Calculated properties

monoclinic silver antimonide (Ag4Sb) (#12)
functional: PET-MAD-S 1.6 (machine-learned potential)
cell volume per atom: 19.1 Å^3/atom

rhombohedral lutetium sulfide (#166), -1% (0001) biaxial strain
functional: HSE06+D3
computed direct gap Eg,dir: 3.567 eV
hole effective mass (harmonic mean over directions): 0.749 m0
elastic strain energy: 2.459 meV per atom
mean in-plane stress (negative in compression): -1.303 GPa

tetragonal strontium magnesium iridium silicide (SrMg2Ir4Si4) (#121), -2% [100] uniaxial strain
functional: r2SCAN
cell volume per atom: 17.7 Å^3/atom

monoclinic CoTeCl (#12)
functional: HSE06
computed E_gap: 1.63 eV